{"compound": "adsorbed Sn atom (Sn_ad) on free-standing monolayer 1T-PtSe2", "method": "HSE06 hybrid DFT", "remark": "depends on the cell's size; a hybrid suits the metal reservoir poorly; not checked against measurements", "ΔHf for q = 0 with α-Sn as the reservoir [eV]": 1.28}